First-principles data

When the (010) Ba3Te4O11 surface (P-1, triclinic) (Ba-terminated, with O beneath, from the bulk band edges) is calculated with HSE, the ionization potential (IP) is 5.32 eV.
We ran r²SCAN+U on the (001) Bi4CoAl7O18 surface (P2, monoclinic) (terminated by Bi (out of BiAl), with 2 O, Al (out of BiAl), O, O and Al2O beneath, from the bulk band edges) and found that its ionization potential (IP) is 5.70 eV.